Simulation summary

We ran DFT (PBEsol) on ZrRuCoGe in No. 216 (remark: without LO-TO splitting) and found that its highest-frequency Γ mode without LO–TO splitting is 223 cm-1. We ran MACE-MPA-0 (machine-learned potential) on Pd5P in No. 67 and found that its E_form is -0.13 eV atom⁻¹. When WGe2 in P6222 is calculated with MS1, the E_form is 0.09 eV atom⁻¹. We ran HSE06 hybrid DFT on SrTa2V2O11 in No. 8 and found that its computed energy band gap is 4.20 eV. We ran MS0 on CsGeBiI6 in No. 149 and found that its electron effective mass is 0.71 m0. When Cd6TiO8 in No. 225 is calculated with HSE06 hybrid DFT, the mean atomic volume is 13.5 Å³ per atom. We ran DFT-LDA on Nb2AlC MAX phase in No. 194 (remark: doubtful: it includes the strain energy of another functional's geometry) and found that its E_form is -0.60 eV atom⁻¹. When Mn3IrSi in No. 19 is calculated with DFT (PBE), the magnetic moment is 0.00 μB/atom.